Calculated properties

When the recoil ejection of GaF from the surface of rearranged form of bare β-Ga2O3(010), then modified (O replaced by 2 F: 0.7 per nm²) (16.23 eV recoil along the outward surface normal applied to GaF as a unit, bridging ligands included, 3 Ga-O and 1 F-Ga surface bonds, Ga 0.53 Å beneath the topmost atom, 1.37 nm² supercell, T = 0 K, single MD trajectory) is calculated with r2SCAN molecular dynamics, the maximum retarding force on the recoiling GaF fragment is 6.33 eV/Å, the upward displacement of the GaF at maximum restoring force is 0.960 Å, the θ of ejected GaF (from the normal, on clearing the surface) is 27 deg, the translational kinetic energy of GaF parallel to the surface at the moment of escape is 0.84 eV, the internal kinetic energy of GaF at the moment of escape is 0.56 eV and the slab kinetic energy as GaF clears the surface is 1.52 eV.